With RPBE on rescaled r2SCAN geometries, we obtain for an additional S atom in a-MoN (averaged over supercells, no ZPE correction) (remark: not checked against measurements; a most stable site has a host atom moved to another place, and a lower one may have been missed; an unconverged hop may be higher; leaves out a cell with no converged saddle; for H in metallic glasses such barriers are mostly above the measured ones; a learned potential made the glass) a diffusion activation energy of 3.31 eV.